DFT results

| Compound | Symmetry | System | Theory | Remark | Isotropic ⁶⁹Ga hyperfine coupling a [MHz] | Axial ⁶⁹Ga hyperfine coupling b (A∥ = a + 2b) [MHz] |
|---|---|---|---|---|---|---|
| wurtzite GaN | P63mc | Ca on Ga's site next to Cd on Ga's site, charge +1, spin 3/2, about C1 symmetry, nucleus: Ga with 4 N at 1.91 to 1.95 Å, 4.09 Å from the atom with the most spin | PBEsol on HSE06 geometries | a state with opposed spins is lower; the ground state is unsure; the isotropic part lacks core polarization | -27.1 | 0.78 |
| beta-Ga2O3 | - | fluorine–magnesium defect pair (F_O–Mg_Ga), charge +1, spin 1/2, on the O site with 3 Ga at a mean 1.91 Å and the Ga site with 6 O at a mean 2.00 Å, about C1 symmetry, nucleus: Ga with 4 O at 1.80 to 1.92 Å, 1.92 Å from the atom with the most spin | PBEsol on HSE06 geometries | the isotropic part lacks core polarization | -59.1 | 1.94 |
| AsGa | - | nitrogen–silicon defect pair (N_As–Si_Ga), charge 0, spin 1/2, about Cs symmetry, nucleus: Ga with 4 As at 2.44 to 2.51 Å, 4.3 Å from the atom with the most spin, mean of 2 alike | DD-PBE0 on HSE06 geometries | this charge is never the stable one; probably depends on the cell's size; rough, as it's sensitive to the k-mesh; the isotropic part lacks core polarization | 210 | 4.17 |
| corundum (Al2O3) | - | gallium–lanthanum defect pair (Ga_Al–La_Al), charge -1, spin 1/2, about C1 symmetry, nucleus: Ga with 5 O at 1.98 to 2.26 Å, part of the defect and with the most spin | r2SCAN on HSE06 geometries | this charge is never the stable one; the isotropic part lacks core polarization; in a test radical the isotropic part was over 25% off the all-electron value | 8507 | 11.2 |
| GaP | - | hafnium dopant on a gallium site, charge 0, spin 1/2, about D2 symmetry, nucleus: Ga with 4 P at 2.35 to 2.36 Å, 3.9 Å from the atom with the most spin, mean of 4 alike, the lower in isotropic coupling's size of 2 such | HSE06 | the isotropic part lacks core polarization | 22.3 | 0.40 |
| AlN | - | gallium–nitrogen defect pair (Ga_Al–N_i), charge +1, spin 1, about Cs symmetry, nucleus: Ga with 4 N at 1.89 to 1.96 Å, part of the defect, 1.96 Å from the atom with the most spin | HSE06 | the isotropic part lacks core polarization | 43.8 | 11.0 |
| HfZrO4 | Pc | F on O's site next to Ga on Hf's site, polar orthorhombic phase, Hf and Zr in alternate (001) planes, charge +1, spin 1/2, on the O site with 2 Hf and 1 Zr at a mean 2.11 Å, about C1 symmetry, nucleus: Ga with 5 O at 1.89 to 2.05 Å, part of the defect, 2.02 Å from the atom with the most spin | DD-PBE0 on HSE06 geometries | a lower, rearranged state exists; the isotropic part lacks core polarization | -73.7 | -0.99 |
| monoclinic GaInO4Zn | P2/m | oxygen vacancy, Ga and Zn ordered in rows, charge +1, spin 1/2, on the O site with 3 In and 1 Zn at a mean 2.12 Å, about Cs symmetry, nucleus: Ga with 5 O at 1.86 to 2.13 Å, 3.59 Å from the atom with the most spin, mean of 2 alike | PBEsol on HSE06 geometries | this charge is never the stable one; the isotropic part lacks core polarization | 72.7 | 1.18 |